r2SCAN shifted to the HSE06 gap run on Na2In2ZrS6 [C2/m] finished: calculated optical absorption onset relative to E_g = 0.22 eV, direct absorption edge (α = 10 μm⁻¹) = 2.64 eV, absorption coefficient at 589 nm from direct transitions = 0.00 per μm, ideal solar cell efficiency for a 0.5 μm thick absorber with direct absorption only = 12.7 %
r2SCAN shifted to the HSE06 gap run on hexagonal Na6CrP4 [P6_3mc] finished: calculated optical absorption onset relative to E_g = 0.06 eV, direct absorption edge (α = 10 μm⁻¹) = 1.30 eV, absorption coefficient at 589 nm from direct transitions = 19 per μm, ideal solar cell efficiency for a 0.5 μm thick absorber with direct absorption only = 31.0 %
r2SCAN+rVV10 shifted to the HSE06 gap run on orthorhombic Rb2BaCeS4 [Imma] finished: calculated optical absorption onset relative to E_g = 0.20 eV, direct absorption edge (α = 10 μm⁻¹) = 2.54 eV, absorption coefficient at 589 nm from direct transitions = 0.16 per μm, ideal solar cell efficiency for a 0.5 μm thick absorber with direct absorption only = 17.4 %
r2SCAN shifted to the HSE06 gap run on orthorhombic CsTlPuO4 [Imma] finished: calculated optical absorption onset relative to E_g = 0.07 eV, direct absorption edge (α = 10 μm⁻¹) = 2.46 eV, absorption coefficient at 589 nm from direct transitions = 0.00 per μm, ideal solar cell efficiency for a 0.5 μm thick absorber with direct absorption only = 11.8 %
r2SCAN+rVV10 shifted to the HSE06 gap run on tetragonal K5AgI4 [I4/mmm] finished: calculated optical absorption onset relative to E_g = 0.32 eV, direct absorption edge (α = 10 μm⁻¹) = 2.43 eV, absorption coefficient at 589 nm from direct transitions = 0.00 per μm, ideal solar cell efficiency for a 0.5 μm thick absorber with direct absorption only = 12.3 %
r2SCAN shifted to the HSE06 gap run on NaAc2OsO6 [P21/c] finished: calculated optical absorption onset relative to E_g = 0.25 eV, direct absorption edge (α = 10 μm⁻¹) = 2.91 eV, absorption coefficient at 589 nm from direct transitions = 0.00 per μm, ideal solar cell efficiency for a 0.5 μm thick absorber with direct absorption only = 6.0 %
r2SCAN+rVV10 shifted to the HSE06 gap run on monoclinic LaAgSe2 [Cc] finished: calculated optical absorption onset relative to E_g = 0.71 eV, direct absorption edge (α = 10 μm⁻¹) = 3.12 eV, absorption coefficient at 589 nm from direct transitions = 0.00 per μm, ideal solar cell efficiency for a 0.5 μm thick absorber with direct absorption only = 5.7 %
r2SCAN shifted to the HSE06 gap run on orthorhombic CdPt3O6 [Cmmm] finished: calculated optical absorption onset relative to E_g = 0.15 eV, direct absorption edge (α = 10 μm⁻¹) = 1.70 eV, ideal solar cell efficiency for a 0.5 μm thick absorber with direct absorption only = 29.4 %